DFT results

a-HfO$_2$ slab with 6.7 surface OH per nm², reaction [C2H3O2]* + Hf(OtBu)4 → OtBu* + [C2H3O2]Hf(OtBu)3* (Hf(OtBu)4 = tetrakis(tert-butoxo)hafnium) at a full inhibitor layer of acetic acid (bound by AcOH + OH* → C2H3O2* + H2O; 6.7 per nm²), supercell area of 1.19 nm² by optB88-vdW//r2SCAN+rVV10 (remark: not checked against measurements; crowded by its periodic images; from a constrained structure, not a true saddle; one patch of a glass that a learned potential made; other bonds change too) -> activation barrier (from the adsorbed state) 2.10 eV
pristine TiN(100) surface, etch step *NH + HBr(g) → Br (on 1 Ti) + *NH-H (HBr splitting its H-Br bond; once the site has reacted with 1 HBr), cell area 1.16 nm² by RPBE//r2SCAN+rVV10 (remark: not checked against measurements) -> activation barrier (from the adsorbed state) 0.58 eV, transition-state energy (relative to the separated reactants) 0.40 eV, reverse barrier 0.62 eV
clean Si(001)-2×1, strained by −1.5% in its plane, reaction SiH4(g) → SiH3* + H* (dissociative adsorption) at the two atoms of one dimer (bare Si and bare Si), 2.29 nm² cell by RPBE//r2SCAN+rVV10 (remark: r2SCAN+rVV10 missed its lab check on barriers) -> activation barrier (from the adsorbed state) 0.32 eV, transition-state energy (relative to the separated reactants) 0.33 eV, reverse barrier 1.98 eV
dried amorphous SiO2, with strained, exposed Si and 1.4 free OH per nm², reaction BCl3 → BCl2* + Cl*, 1.45 nm² cell by HSE06-D3(BJ)//r2SCAN+rVV10 (remark: r2SCAN+rVV10 missed its lab check on barriers; one patch of a glass that a learned potential made; the slab has a lower form) -> activation barrier (from the adsorbed state) 0.37 eV, transition-state energy (relative to the separated reactants) -0.29 eV
clean Si(001)-(2×1) with a single subsurface Ge dopant atom just under the site, reaction SiH2Cl2(g) → SiHCl2* + H* (dissociative adsorption) at the two atoms of one dimer (bare Si and bare Si), surface supercell of 2.36 nm² by rev-vdW-DF2//r2SCAN+rVV10 (remark: r2SCAN+rVV10 missed its lab check on barriers) -> activation barrier (from the adsorbed state) 0.29 eV, transition-state energy (relative to the separated reactants) -0.17 eV, reverse barrier 2.01 eV, overall barrier (largest rise from any state to a later one) 0.29 eV
a-ZrSiO$_4$, reaction Si-O + H2O → Si-OH + H-O of one molecule with one Si-O bond, local environment of one typical 1.67 Å bond: 4 O around the attacked Si, 1 Si and 2 Zr around the leaving O, whose remaining bonds make 126° and 129° with that bond by r2SCAN on r2SCAN+rVV10 geometries (remark: barely checked against measurements; a learned potential made the glass; other bonds change too; probably about 0.2 eV too low, to judge by coupled cluster on molecules; the search is unsure in glasses with a metal; includes the molecule's move from another atom, where it may react more easily; the attacked bond doesn't fully break) -> activation barrier (from the molecule's lowest state beside the bond) 2.33 eV
AlN(0001), with OH on three in four of the top Al atoms and H2O on the rest, etch step *Al + *OH + HF(g) + HF(g) → *Al-F + HF(g) + H2O(g) (HF turning OH into H2O, with a second HF as the proton's relay), 1.00 nm² cell by HSE06-D3(BJ)//r2SCAN+rVV10 (remark: not checked against measurements; a higher saddle may lie on the way; other bonds change too; the polar slab has an unscreened field; the saddle covers only a later part of the step; the surface is metastable, as it has a lower form) -> activation barrier (from the adsorbed state) 0.72 eV, transition-state energy (relative to the separated reactants) -0.84 eV, overall barrier (largest rise from any state to a later one, desorption included) 1.19 eV
amorphous Si$_3$N$_4$ with 4.3 × 10¹⁴ F/cm² and 4.3 × 10¹⁴ NH/cm², reaction Hf(NMe2)4 → Hf(NMe2)3* + NMe2* (opening one of the surface's Si-N bonds; Hf(NMe2)4 = tetrakis(dimethylamido)hafnium), supercell area of 1.16 nm² by rev-vdW-DF2//r2SCAN+rVV10 (remark: r2SCAN+rVV10 missed its lab check on barriers; crowded by its periodic images; its edge-sharing tetrahedra may be unusually reactive; one patch of a glass that a learned potential made; the saddle may be that of another motion; the slab has a lower form) -> activation barrier (from the adsorbed state) 0.39 eV, transition-state energy (relative to the separated reactants) -0.79 eV
amorphous WO3 with 4.1 OH per nm² (a model of tungsten's native oxide), reaction Hacac → acac* + H* (by O-H scission; Hacac = acetylacetone (enol)), 1.46 nm² cell by optB88-vdW//r2SCAN+rVV10 (remark: r2SCAN+rVV10 missed its lab check on barriers; from a constrained structure, not a true saddle; one patch of a glass that a learned potential made) -> activation barrier (from the adsorbed state) 0.68 eV, transition-state energy (relative to the separated reactants) -0.50 eV
bare Cu(111), reaction SiMe3(NEt2) → C7H18NSi* + H* (by C-H scission; SiMe3(NEt2) = (diethylamino)trimethylsilane), 0.88 nm² cell by r2SCAN+rVV10 (remark: this method missed its lab check on barriers) -> activation barrier (from the adsorbed state) 0.67 eV, transition-state energy (relative to the separated reactants) -0.23 eV
H-covered Ge(110) surface, apart from the reacting sites, reaction Sb(CH3)3(g) → Sb(CH3)2* + CH3* (dissociative adsorption) at two bonded surface atoms (bare Ge and bare Ge), surface supercell of 1.36 nm² by HSE06-D3(BJ)//r2SCAN+rVV10 with a ωB97M-V cluster correction (remark: r2SCAN+rVV10 missed its lab check on barriers; a higher saddle may lie on the way) -> activation barrier (from the adsorbed state) 1.66 eV, transition-state energy (relative to the separated reactants) 0.35 eV, reverse barrier 2.72 eV
bare W(110) surface, reaction LaCp3 → C15H14La* + H* (by C-H scission; LaCp3 = tris(cyclopentadienyl)lanthanum), supercell area of 1.13 nm² by r2SCAN+rVV10 (remark: this method missed its lab check on barriers; crowded by its periodic images; the adsorbed molecule has a nearly broken bond) -> activation barrier (from the adsorbed state) 0.17 eV
H-covered 4H-SiC(0001) with bilayer steps, reaction SiH4(g) + H* → SiH3* + H2(g) (exchange with a surface group; the molecule's Si atom gives one of its own H atoms to the leaving group, and takes the surface's) at a surface C atom at a step's edge, 2.62 nm² cell by r2SCAN+rVV10 (remark: not checked against measurements; a higher saddle may lie on the way; the saddle covers only a later part of the step) -> activation barrier (from the adsorbed state) 3.28 eV, transition-state energy (relative to the separated reactants) 3.09 eV, reverse barrier (from the adsorbed products) 2.73 eV, overall barrier (largest rise from any state to a later one, desorption included) 3.28 eV
bare Mo(110) surface, reaction C5HF6O2* + H2 → Hhfac + H* at a full inhibitor layer of hexafluoroacetylacetone (enol) (bound by Hhfac → C5HO2F6* + ½ H2; 2.6 per nm²), supercell area of 1.54 nm² by rev-vdW-DF2//r2SCAN+rVV10 (remark: r2SCAN+rVV10 missed its lab check on layers' densities and losses) -> activation barrier (from the adsorbed state) 1.28 eV, transition-state energy (relative to the separated reactants) 0.92 eV, largest barrier from a minimum on the path itself 2.09 eV, reaction energy (from the separated reactants to the adsorbed products) -0.03 eV, reaction energy (from the separated reactants to the separated products) 2.56 eV, desorption energy of the gaseous product 2.59 eV
a-TiO$_2$ slab with 4.1 surface OH per nm², reaction TiCl4 → TiCl3* + Cl*, supercell area of 1.46 nm² by HSE06-D3(BJ)//r2SCAN+rVV10 (remark: r2SCAN+rVV10 missed its lab check on barriers; one patch of a glass that a learned potential made; the adsorbed molecule has a nearly broken bond) -> activation barrier (from the adsorbed state) 0.70 eV
otherwise H-covered Si(001)-2×1, with one Sb atom in the nearest like top site that isn't bonded to the site, reaction Si2H6(g) → SiH3* + SiH3* (dissociative adsorption) at the two atoms of one dimer (bare Si and bare Si), no H on Sb, 2.36 nm² cell by r2SCAN+rVV10 (remark: this method missed its lab check on barriers) -> activation barrier (from the adsorbed state) 0.53 eV, transition-state energy (relative to the separated reactants) 0.04 eV, reverse barrier 2.74 eV, overall barrier (largest rise from any state to a later one) 0.53 eV